Calculated properties

Formula; Symmetry; Case; Method; Remark; Result
(100)-oriented V3B2 surface; P4/mbm; 11.4 Å film; r2SCAN meta-GGA; -; "average distance from each atom to its closest neighbor 2.042 Å; distance between the top and bottom atomic planes of the slab 10.30 Å; shortest interatomic distance 1.727 Å"
L11 PtCu; R-3m; In replacing Pt (In_Pt), 1 in 16; HSE06 hybrid DFT; -; ΔE_sub -0.19 eV
K2NaCrH6; Fm-3m; (110) surface, 11.4 Å film; AM05; -; ionisation energy 3.89 eV
RhBiS2; R-3m; neutral S antisite on the Rh site (S_Rh), 28-atom cell, from the pure elements; r²SCAN+SOC; doubtful: it includes the strain energy of another functional's geometry; formation energy E_f 3.28 eV
GaAl3Sb2As2; Amm2; -; r2SCAN meta-GGA; -; formation enthalpy -0.38 eV per atom
W2Mo2RuRhCo10; Imm2; -; GGA-PBEsol; -; net magnetization 0.14 μB per atom
(100)-oriented V8Au surface; I4/mmm; 13.3 Å film; GGA-PBEsol; doubtful: a missing or small moment may come from starting with too little spin, or none; surface energy γ 3.08 J m-2
RbKTlFeO4; I-4; -; GGA-PBEsol; not the ground state; "elastic stiffness coefficient c11 97.72 GPa; elastic stiffness coefficient c12 35.90 GPa; elastic stiffness coefficient c13 41.30 GPa; elastic stiffness coefficient c33 38.63 GPa; elastic stiffness coefficient c44 21.31 GPa; maximum atom-resolved spin moment 3.719 Bohr magnetons"
Ru3Ir2Ni; P3m1; (11-20) surface, 5.4 Å film; HSE06 hybrid DFT; -; WF 4.70 eV
Zr6C2O; Pnnm; -; DFT-LDA; doubtful: it includes the strain energy of another functional's geometry; formation enthalpy -1.10 eV per atom
(11-20)-oriented Ti4NiGaN2 surface; P-6m2; 5.9 Å film; HSE06 hybrid DFT; doubtful: it includes the strain energy of another functional's geometry; surface energy γ 2.15 J m-2
CdHg2S2Se; Cmc21; (010) surface, 7.3 Å film; HSE06 hybrid DFT; -; "average distance from each atom to its closest neighbor 2.489 Å; distance between the top and bottom atomic planes of the slab 5.695 Å; shortest interatomic distance 2.419 Å"
PtAg3; Pm-3m; Fe replacing Pt (Fe_Pt), 1 in 8; DFT-LDA; -; "density of electronic states g(E) within roughly 0.4 eV on either side of the Fermi level 0.429 states/eV per atom; spin polarisation near the Fermi level -32.14 %; net spin magnetic moment per cell 3.161 Bohr magnetons; maximum atom-resolved spin moment 3.128 Bohr magnetons"
RbLiSe; P4/nmm; -; PET-MAD-S 1.6 (machine-learned potential); -; formation enthalpy -1.39 eV per atom
ordered InTe0.125S0.25Se0.625; P3m1; neutral In-site vacancy (V_In) (site 7 of 8), 48-atom cell; mBEEF; -; calculated electronic gap between occupied and empty levels 0.000 eV
CdHg3S3Se; R3m; Bi substituting for Hg (next to 1 S and 3 Se), 1 in 12; GGA-PBEsol; -; calculated electronic gap between occupied and empty levels 0.000 eV